First-principles data

ordered NbVGe0.5Si0.5 (space group P4mm) / DFT-r2SCAN / field gradient Vzz (V) 1.46 ×10²¹ V/m² / field gradient's asymmetry (V) 0.37 / quadrupole coupling size (V) 1.83 MHz / highest NQR line (V) 0.387 MHz / field gradient Vzz (Ge) -1.63 ×10²¹ V/m² / field gradient's asymmetry (Ge) 0.00
CuInO8W2 (space group C2/c) / DFT-r2SCAN / field gradient Vzz (Cu) 0.80 ×10²¹ V/m² / field gradient's asymmetry (Cu) 0.89 / quadrupole coupling size (Cu) 4.25 MHz / highest NQR line (Cu) 2.39 MHz / field gradient Vzz (In) 4.53 ×10²¹ V/m² / field gradient's asymmetry (In) 0.36
BaPd2Sr4 (space group Ima2) / DFT-r2SCAN / field gradient Vzz (Ba) 4.71 ×10²¹ V/m² / field gradient's asymmetry (Ba) 0.06 / quadrupole coupling size (Ba) 26.9 MHz / highest NQR line (Ba) 13.4 MHz
C7H10FO7PS (space group P-1) / r2SCAN+rVV10 / field gradient Vzz (F) 27.3 ×10²¹ V/m² / field gradient's asymmetry (F) 0.20